Crystal  Space group  System  Method  Remark  Result
AlSb  F-43m  in shear on (111) along [1-10], other stresses relaxed  r²SCAN  on a coarse k-mesh that may miss the band edges  band-gap energy at the highest point of the r2SCAN stress–strain curve 0.00 eV
InP  F-43m  ordered alloy with C on 1 of 8 In sites, neutral In7CP8 cell of symmetry R3m, in tension along [111], other stresses relaxed  HSE06 on r²SCAN geometries  the cell distorts with no load, and only one orientation of that was followed; on a coarse k-mesh that may miss the band edges  bandgap between the highest occupied and lowest unoccupied states at the maximum of the r2SCAN stress–strain curve (zero if the guest species contributes free carriers) 0.00 eV